Computed values

We ran r2SCAN molecular dynamics on the recoil ejection of Si from the surface of bare C54-TiSi2(001) (kick along the outward normal to the Si atom, which has 4 Si-Ti and 3 Si-Si bonds to the surface and is outermost, 1.57 nm² cell at 0 K, one trajectory after a recoil of 5.949 eV) and found that its force pulling the Si back (at 80.44 fs) is 0.86 eV/Å, its force pulling the Si back (at 107.01 fs) is 0.54 eV/Å and its force pulling the Si back (at 138.81 fs) is 0.28 eV/Å.